First-principles data

Compound; Functional; Remark; Optical relative permittivity ε_opt; Static dielectric constant
Ta27.3Ge1.4O71.2 glass; r²SCAN+rVV10; a learned potential made the glass; 4.15; 18.2
Zr23.7Ba14.5O61.8 glass; r²SCAN+rVV10; a learned potential made the glass; 3.85; 18.4
Hf20.8Si17.7O30.8N30.8 glass; r²SCAN+rVV10; a learned potential made the glass; 4.69; 16.2
Hf20Zr9.3Ti4O66.7 glass; r²SCAN+rVV10; a learned potential made the glass; 4.67; 21.7
Si25O62.5Pb12.5 glass; r²SCAN+rVV10; a learned potential made the glass; 2.92; 9.82
amorphous Si60La24B16 oxynitride with 45% N; r²SCAN+rVV10; a learned potential made the glass; 3.55; 11.2
In18.3Sn9.5Ga6.9Al3.4O61.9 glass; r²SCAN+rVV10; a learned potential made the glass; 4.12; 15.4
Nb15.4Zr15.4O69.2 glass; r²SCAN+rVV10; a learned potential made the glass; 4.70; 22.9